Simulation summary

CsPO2 (P3121) by SevenNet-0 (machine-learned potential) → cell volume per atom 29.0 Å3/atom
Ta3Au5 (P4/mmm) by PBEsol → cell volume per atom 17.1 Å3/atom